Calculated properties

## Ru2IrO5 [Pmn2_1, orthorhombic]
DFT-r2SCAN results
theoretical density: 8.97 g/cm^3
energy above the convex hull of competing phases: 134 meV/atom
E_coh: 5.18 eV atom⁻¹
N(EF): 0.52 per eV per atom

## Ta2OsSi [P42/n]
DFT-PBEsol results
theoretical density: 15.50 g/cm^3
N(EF): 0.41 per eV per atom

## Li8PtS6 [R-3]
DFT-r2SCAN results
theoretical density: 3.14 g/cm^3
E_coh: 3.60 eV atom⁻¹

## BaGa3SbO5 [P4_1, tetragonal]
DFT-r2SCAN results
theoretical density: 3.89 g/cm^3
energy above the convex hull of competing phases: 283 meV/atom
E_coh: 4.54 eV atom⁻¹

## Tm2GeTe4 [C2/m, monoclinic]
r²SCAN+rVV10 results
theoretical density: 6.93 g/cm^3
energy above the convex hull of competing phases: 55 meV/atom

## PtInS4 [P-1, triclinic]
r²SCAN+rVV10 results
theoretical density: 5.56 g/cm^3
energy above the convex hull of competing phases: 62 meV/atom
E_coh: 3.99 eV atom⁻¹

## NiTiO3 [R3c, rhombohedral]
r²SCAN+U results
theoretical density: 5.08 g/cm^3
energy above the convex hull of competing phases: 10 meV/atom
experiment: NiTiO3 (hexagonal, R-3): density = 5 g/cm³ (298 K)

## Sc3MgPtP5 [R-3m, rhombohedral]
r²SCAN+rVV10 results
theoretical density: 4.65 g/cm^3
E_coh: 5.08 eV atom⁻¹
N(EF): 0.179 per eV per atom

## AgGeSb2 [Cc, monoclinic]
r²SCAN+rVV10 results
theoretical density: 6.87 g/cm^3
energy above the convex hull of competing phases: 55 meV/atom
E_coh: 3.15 eV atom⁻¹
N(EF): 0.18 per eV per atom

## Li2HgGaGeSb [P3m1, trigonal]
r²SCAN+D4 results
theoretical density: 6.46 g/cm^3
energy above the convex hull of competing phases: 92 meV/atom
N(EF): 0.13 per eV per atom

## Nb4Cr3Cu3 [Cm]
DFT-r2SCAN results
theoretical density: 8.17 g/cm^3
energy above the convex hull of competing phases: 63 meV/atom
E_coh: 4.73 eV atom⁻¹
N(EF): 0.60 per eV per atom

## Mn3Zn2Ge5 [Cmmm, orthorhombic]
DFT-r2SCAN results
theoretical density: 6.30 g/cm^3
energy above the convex hull of competing phases: 44 meV/atom
E_coh: 3.26 eV atom⁻¹
N(EF): 0.25 per eV per atom

## MgMn2Pd3 [P4/mmm]
DFT-r2SCAN results
theoretical density: 8.30 g/cm^3
energy above the convex hull of competing phases: 29 meV/atom
E_coh: 3.99 eV atom⁻¹
N(EF): 0.29 per eV per atom

## Zn2ZrS4 [Cm, monoclinic]
r²SCAN+rVV10 results
theoretical density: 4.04 g/cm^3
energy above the convex hull of competing phases: 17 meV/atom
E_coh: 4.40 eV atom⁻¹

## TiVSn [P63/mcm]
DFT-r2SCAN results
theoretical density: 6.91 g/cm^3
energy above the convex hull of competing phases: 131 meV/atom
E_coh: 4.41 eV atom⁻¹
N(EF): 0.60 per eV per atom

## NaSr3Ti2V2N8 [P4mm, tetragonal]
DFT-r2SCAN results
theoretical density: 4.45 g/cm^3
energy above the convex hull of competing phases: 61 meV/atom
E_coh: 5.32 eV atom⁻¹

## Sc2SiTe5 [P-1, triclinic], spin-unpolarized
r²SCAN+rVV10 results
theoretical density: 5.15 g/cm^3
E_coh: 4.15 eV atom⁻¹

## Cu2ZnAs2 [Cmcm, orthorhombic]
r²SCAN+rVV10 results
theoretical density: 6.75 g/cm^3
energy above the convex hull of competing phases: 175 meV/atom
E_coh: 3.16 eV atom⁻¹
N(EF): 0.27 per eV per atom

## GeSbAsSe5 [Pnn2, orthorhombic]
r²SCAN+rVV10 results
theoretical density: 5.07 g/cm^3
energy above the convex hull of competing phases: 19 meV/atom
E_coh: 3.15 eV atom⁻¹

## VO2 [I4/m, tetragonal]
r²SCAN+U results
theoretical density: 4.05 g/cm^3
experiment: VO2 (P21/c): density = 4.68 g/cm³

## Pr2MgCrO6 [P-1, triclinic]
DFT-HSE06 results
theoretical density: 6.54 g/cm^3
energy above the convex hull of competing phases: 3 meV/atom

## AlV2F9 [P-3m1, trigonal]
r²SCAN+U results
theoretical density: 3.07 g/cm^3
energy above the convex hull of competing phases: 24 meV/atom

## W3Pb [C2/m]
DFT-r2SCAN results
theoretical density: 16.09 g/cm^3
energy above the convex hull of competing phases: 72 meV/atom
E_coh: 6.61 eV atom⁻¹
N(EF): 0.41 per eV per atom

## Ba3HfO5 [P4/mmm, tetragonal]
DFT-r2SCAN results
theoretical density: 6.89 g/cm^3
energy above the convex hull of competing phases: 12 meV/atom
E_coh: 6.23 eV atom⁻¹